Computed values

A neutral missing iridium atom in Y2IrNiAl (Imm2) (30-atom supercell, referenced to the pure elements) was studied in HSE06 (remark: doubtful: it includes the strain energy of another functional's geometry), where its formation energy equals 2.87 eV.
Within HSE06, a neutral missing aluminum atom (site 4 of 6) in Ga4Al6P5Sb5 (P1) (40-atom supercell, referenced to the pure elements) (remark: doubtful: it includes the strain energy of another functional's geometry) is found to have a formation energy of 3.05 eV.